At the r2SCAN level, CdMg4Se4Te (space group Imm2) shows a m_e* of 0.20 m₀.
According to vdW-DF2, B₂NP (space group P-4m2) has a m_e* of 0.39 m₀.
At the rSCAN level, Ba₂CaSnTe₄ (space group P2/m) (remark: doubtful) shows a m_e* of 0.41 m₀.
At the PBEsol level, GeSi4C5 (space group I-4m2) (remark: doubtful) shows a m_e* of 0.29 m₀.
According to r2SCAN, Li2PbGeSe3S (space group Cm) has a m_e* of 0.41 m₀.
According to PBEsol, HfTiN₂S (space group I4mm) (remark: doubtful) has a m_e* of 0.25 m₀.
At the PBEsol level, Pb₃CdSnTe₅ (space group R3m) (remark: doubtful: the gap is so narrow that the bands may be inverted) shows a m_e* of 0.12 m₀.
At the PBEsol+SOC level, K₃PSe₃S (space group Cm) (remark: doubtful) shows a m_e* of 1.51 m₀.